Computed values

Within r²SCAN, RuTiBiO6 [P312, trigonal] is found to have a calculated bandgap of 0.7 eV.
PbBaLi2O4 [I-42m, tetragonal] was studied in r²SCAN, where its mass per unit volume equals 6.03 g/cc and its E_coh equals 4.30 eV atom⁻¹.